Within PET-OMAD-S+D3(BJ) (machine-learned potential), Ga8TeSe4S3 [P3m1] is found to have a c44 of 11.74 GPa and a VRH Poisson's ratio of 0.270.
Within PET-OMat-S (machine-learned potential), NiMnN2 [I-42d] is found to have a c44 of 49.48 GPa, a VRH Poisson's ratio of 0.408, a polycrystalline longitudinal sound velocity of 6.979 km s⁻¹, a shear sound speed (polycrystalline) of 2.754 km s⁻¹ and a Debye temperature derived from elastic moduli of 432.4 K.
BiHgBaK [F-43m] was studied in PBEsol, where its c44 equals 17.46 GPa, its VRH Poisson's ratio equals 0.243, its polycrystalline longitudinal sound velocity equals 2.535 km s⁻¹, its shear sound speed (polycrystalline) equals 1.477 km s⁻¹ and its Debye temperature derived from elastic moduli equals 148.6 K.
Nb4Ge2BC [P312] was studied in MACE-MPA-0 (machine-learned potential), where its c44 equals 129.6 GPa, its VRH Poisson's ratio equals 0.289, its polycrystalline longitudinal sound velocity equals 6.376 km s⁻¹, its shear sound speed (polycrystalline) equals 3.474 km s⁻¹ and its Debye temperature derived from elastic moduli equals 471.9 K.